DFT results

* a-SiO$_2$ with an OH site density of 4.1 sites/nm², reaction O-H* + Hf(NMe2)4 → O-Hf(NMe2)3* + HNMe2 (Hf(NMe2)4 = tetrakis(dimethylamido)hafnium) at a full inhibitor layer of benzotriazole (bound by benzotriazole + OH* → C6H4N3* + H2O; 2.1 per nm²), less one molecule per cell,, 1.45 nm² cell: ωB97M-V//r2SCAN+rVV10 (remark: not checked against measurements; one patch of a glass that a learned potential made; the reference layer relaxed to a lower form; the slab has a lower form) transition-state energy (relative to the separated reactants) -0.74 eV, activation barrier (from the adsorbed state) 0.35 eV, reaction energy (from the separated reactants to the adsorbed products) -2.56 eV, reaction energy (from the separated reactants to the separated products) -1.61 eV